| Compound | Method | Remark | Diffuson thermal conductivity (Allen-Feldman) at room temperature [W/m·K] | Coefficient of thermal diffusivity at room temperature [mm²/s] |
|---|---|---|---|---|
| amorphous Si–Mg–O–N (30.3 at.% Si, 13.6 at.% Mg, 20.2 at.% O and 35.9 at.% N) | r2SCAN+rVV10 | a learned potential made the glass; this method failed its lab check; its conductivities tend to be low | 1.24 | 0.570 |
| amorphous Al15.4Si11.5Mg8.8P2.7O61.6 | r2SCAN+rVV10 | a learned potential made the glass; this method failed its lab check; its conductivities tend to be low | 1.12 | 0.499 |
| amorphous In50Sn28Al16Zn6 oxide | r2SCAN+rVV10 | a learned potential made the glass; this method failed its lab check; its conductivities tend to be low | 0.776 | 0.315 |
| amorphous Al61P25Si14 oxide | r2SCAN+rVV10 | a learned potential made the glass; this method failed its lab check; its conductivities tend to be low | 0.988 | 0.481 |
| amorphous AsS (atomic ratio As:S = 38:62) | r2SCAN+rVV10 | a learned potential made the glass; this method failed its lab check; its conductivities tend to be low | 0.192 | 0.136 |
| amorphous C67B28Si5 at 2.778 g/cm³ | r2SCAN+rVV10 | a learned potential made the glass; this method failed its lab check; its conductivities tend to be low | 1.76 | 0.776 |
| amorphous SiNOH (atomic ratio Si:N:O:H = 62:7:7:24, density 2.115 g/cm³) | r2SCAN+rVV10 | a learned potential made the glass; the alloy has partly unmixed; this method failed its lab check; its conductivities tend to be low | 0.555 | 0.323 |
| amorphous Si:H (90 at.% Si and 10 at.% H, density 2.382 g/cm³) | r2SCAN+rVV10 | a learned potential made the glass; this method failed its lab check; its conductivities tend to be low | 0.711 | 0.399 |